compound & case & theory & remark & initial-state ΔBE(O 1s) vs. the O mean in the defect-free film [eV] & O 1s BE shift (initial state only, same atom, defective minus pristine) [eV] \\
\hline
amorphous indium-zinc oxide (2:1 In:Zn) & O atom (bonded to 3 In and 1 Zn; 3.25 Å from the defect) at an O vacancy (charge 0; the missing O was bonded to 4 In; nearest metals In at 1.7 Å, In at 2.4 Å, In at 2.5 Å, In at 2.8 Å and Zn at 3.7 Å) & r2SCAN & not checked against measurements; a learned potential made the glass; includes a lasting rearrangement of the glass; with the core hole its sign may differ & -0.15 & 0.08 \\